half-Heusler CuMgSb in F-43m, #216, (001) in-plane biaxial strain of -1.5% by DFT (r2SCAN) => density of states within about 0.2 eV of the Fermi level 0.093 states/eV per atom
tetragonal ordered HgS0.5Te0.25Se0.25 in P-4m2, #115, (110) in-plane biaxial strain of +2.4% by Stillinger-Weber (force field) => volume 28.3 Å³/atom
PtSnZr2S8, 2D slab by hybrid DFT (HSE06) => calculated band gap 1.74 eV
trigonal ordered ZnS0.25Se0.75 in P3m1, #156 by DFT-LDA => calculated smallest direct gap 1.137 eV
monoclinic ordered LiTa0.5Nb0.5O3 in C2, #5, ε_[010] = +1.5%, uniaxial by MACE-MPA-0 (machine-learned potential) => energy relative to the unstrained cell 1.346 meV/atom, uniaxial stress, positive in tension 2.237 GPa
PbGe4Se3Te2 in R3m by PET-OMAD-S (machine-learned potential) => energy of formation -0.22 eV/atom
trigonal ordered MoSe0.25Te1.75 in P3m1, #156 by DFT-LDA => calculated band gap 0.45 eV
monoclinic HfW2Si6 in C2/m, #12 by DFT (PBE) => volume 14.6 Å³/atom
orthorhombic Mo3TiN2 in Imm2, #44, shear strain of +0.75% between the [010] and [100] directions by PET-MAD-S 1.6 (machine-learned potential) => energy relative to the unstrained cell 0.266 meV/atom, shear stress 0.962 GPa
monoclinic InNa5Se2S2 in P21, #4, ε_[001] = +0.5%, uniaxial by DFT (PBEsol) => volume 24.5 Å³/atom
rhombohedral ordered In0.2Ga0.8P0.8Sb0.2 in R3m, #160, ε_[0001] = +0.5%, uniaxial by DFT-LDA => volume 22.5 Å³/atom
Ta3VS10 in Pm by LAK => hole mass (harmonic mean over directions) 1.558 m_e